formula	case	method	remark	result
Ga dangling bond with two As and one O back-bond near the Al2O3/Ga-terminated GaAs(001) interface	0.8 Å into the GaAs from interface 1, the upper cation-terminated (001) face of GaAs against Al2O3, total charge 0, reaction: among the atoms of Ga• + HF, a step that breaks As-Ga, Al-O and F-H and forms Al-F	HSE	one path at one site in one model; a more direct path may be much lower; an end point may not be fully relaxed; not checked against measurements	forward energy barrier 0.05 eV; ETS − EFS 1.00 eV
a Ge dangling bond (backed by three O) near the interface of GeO2 on Ge(001)	3.7 Å into the amorphous GeO2 from interface 2, total charge 0, reaction: Ge• + HF → Ge-F + H	HISS	one path at one site in one model; the path isn't fully converged; not checked against measurements	forward energy barrier 1.90 eV; ETS − EFS 0.83 eV
Si0.75Ge0.25(110)/SiO2 interface with Si0.75Ge0.25 pseudomorphically strained to Si	Si dangling bond (backed by three Si, a centre of the Pb family) near the interface, 0.9 Å into the Si0.75Ge0.25 from interface 1, total charge 0, reaction: Si-H + H2O → Si-OH + H2	HISS	one path at one site in one model; not checked against measurements	forward energy barrier 1.69 eV; ETS − EFS 2.03 eV; reaction energy ΔEr (EFS − EIS) -0.34 eV
unsaturated Ga bond with As_2O back-bonds near the interface of Al2O3 on cation-terminated In0.5Ga0.5As(001)	0.5 Å into the In0.5Ga0.5As from interface 1, the upper cation-terminated (001) face of In0.5Ga0.5As against Al2O3, total charge 0, reaction: among the atoms of Ga• + HCl, a step that breaks As-In, In-O, O-Al and Cl-H and forms In-O, In-Cl, Ga-H and Al-O	LC-ωPBE	one path at one site in one model; a more direct path may be much lower; the reactants have a lower arrangement; not checked against measurements	forward energy barrier 0.35 eV
oxygen vacancy (V_O) close to the interface between amorphous ZrO2 and amorphous Al2O3	0.9 Å into the amorphous Al2O3 from interface 1, total charge +2, reaction: H in the O vacancy + H on a nearby anion → the vacancy + H2	HISS	one path at one site in one model; an end point may not be fully relaxed; may include a change elsewhere in the stack; not checked against measurements	forward energy barrier 0.92 eV
O-vacancy defect near the interface between SiO2 and Si(110)	2.6 Å into the amorphous SiO2 from interface 1, total charge 0, reaction: Si-Si + H2 → Si-H + H-Si	HSE	one path at one site in one model; may include a change elsewhere in the stack; not checked against measurements	forward energy barrier 2.16 eV; ETS − EFS 2.97 eV; reaction energy ΔEr (EFS − EIS) -0.80 eV
O vacancy near the a-Al2O3/ZnO(11-20) interface	5.5 Å into the ZnO from interface 1, total charge 0, reaction: the O vacancy + H2 → 2 H on its cations	r²SCAN+rVV10	one path at one site in one model; not checked against measurements	forward energy barrier 0.45 eV; ETS − EFS 1.49 eV; reaction energy ΔEr (EFS − EIS) -1.04 eV
regular Hf-O bond near the interface of HfO2/nitrided SiO2 on Si(001)	1.1 Å into the amorphous SiO2 from interface 2, the first interface of SiO2 with HfO2, total charge 0, reaction: Hf-O + HF → Hf-F + H-O	r²SCAN	one path at one site in one model; may include a change elsewhere in the stack; no saddle lies above both ends; not checked against measurements	forward energy barrier 1.70 eV
O dangling bond (backed by one Si) near the interface of SiO2 on the polar faces of 4H-SiC	3.3 Å into the amorphous SiO2 from interface 1, the Si face, (0001), of 4H-SiC against SiO2, total charge +1, reaction: among the atoms of O-H + H on an anion, a step that breaks Si-C, O-H and O-H and forms C-H and O-H	HISS	one path at one site in one model; a more direct path may be much lower; an end point may not be fully relaxed; more than one step, with one saddle converged; the same calculation in HSE06 missed its lab check	forward energy barrier 1.58 eV; ETS − EFS 2.63 eV
V_O near the a-SiO2/1L-MoS2 interface	4.5 Å into the amorphous SiO2 from interface 1, total charge 0, reaction: Si-Si + H2 → Si-H + H-Si	HISS	one path at one site in one model; may include a change elsewhere in the stack; not checked against measurements	forward energy barrier 2.87 eV; ETS − EFS 3.13 eV; reaction energy ΔEr (EFS − EIS) -0.26 eV
nitrogen dangling bond with two Ga and one Al back-bond neighbors near the interface between Al2O3 and Al0.25Ga0.75N(0001)	1.1 Å into the Al0.25Ga0.75N from interface 2, the N face, (000-1), of Al0.25Ga0.75N against Al2O3, total charge 0, reaction: N-H → bare N + H on a nearby anion	HSE	one path at one site in one model; not checked against measurements	forward energy barrier 2.15 eV; ETS − EFS 0.06 eV; reaction energy ΔEr (EFS − EIS) 2.09 eV
O-vacancy defect near the interface between HfO2 and Si(001)	6.5 Å into the amorphous HfO2 from interface 1, the upper (001) face of Si against HfO2, total charge 0, reaction: the O vacancy + H2 → 2 H on its cations	HISS	one path at one site in one model; the start was held apart, and is no minimum; the H2 is bound to the site; a doubtful saddle; no saddle lies above both ends; not checked against measurements	forward energy barrier 0.00 eV